Crystal	Symmetry	Theory	Result	experiment
AgPS3	C2/m, no. 12	r²SCAN+rVV10	volumetric mass density 3.72 g/cm^3; energy relative to the most stable decomposition products -1 meV per atom; cohesive energy 3.43 eV/atom	-
TiZr7Al4Fe4Ca12Si4O48	P1, no. 1	r²SCAN+U	volumetric mass density 4.04 g/cm^3; energy relative to the most stable decomposition products 2 meV per atom	-
Ta11Li60AsO60	C2/m, no. 12	r²SCAN	volumetric mass density 4.51 g/cm^3; energy relative to the most stable decomposition products 12 meV per atom; cohesive energy 5.16 eV/atom	-
Sr3Ta4O12F2	R-3m	r²SCAN	volumetric mass density 6.86 g/cm^3; energy relative to the most stable decomposition products 23 meV per atom; cohesive energy 6.89 eV/atom	-
Ni7Si3	C2/m	revTPSS	volumetric mass density 7.86 g/cm^3; DOS at E_F 0.47 per eV per atom	-
YBrF2	P21/m, no. 11	r²SCAN	volumetric mass density 5.03 g/cm^3; energy relative to the most stable decomposition products 33 meV per atom; cohesive energy 5.48 eV/atom	-
Ta2BeSi	P21/m	r²SCAN	volumetric mass density 11.92 g/cm^3; energy relative to the most stable decomposition products -61 meV per atom; cohesive energy 6.67 eV/atom; DOS at E_F 0.20 per eV per atom	-
Sr3As4	Fdd2, no. 43	r²SCAN+rVV10	volumetric mass density 4.72 g/cm^3; energy relative to the most stable decomposition products -12 meV per atom; cohesive energy 3.74 eV/atom	-
Ag3Sb	Pmmn	r²SCAN	volumetric mass density 9.48 g/cm^3; energy relative to the most stable decomposition products 46 meV per atom; cohesive energy 2.74 eV/atom; DOS at E_F 0.20 per eV per atom	Ag3Sb (dyscrasite): density 9.74 g/cm³ (given as specific gravity)
Ir2Co3	C2/m, no. 12	r²SCAN	volumetric mass density 14.92 g/cm^3; energy relative to the most stable decomposition products 68 meV per atom; cohesive energy 5.62 eV/atom; DOS at E_F 1.07 per eV per atom	-
Co11Ti2	R-3m, no. 166	r²SCAN	volumetric mass density 8.15 g/cm^3; energy relative to the most stable decomposition products 88 meV per atom; cohesive energy 4.76 eV/atom; DOS at E_F 0.95 per eV per atom	-
1T-TiSe2	-	optB86b-vdW	volumetric mass density 5.30 g/cm^3; DOS at E_F 0.316 per eV per atom	density 5.26 g/cm³ (hexagonal)